At the r²SCAN level, the (11-20) surface plane of rhombohedral Sc3MgNi4 [R-3m] (nonmagnetic calculation) shows a specific surface energy of 1.45 J m⁻².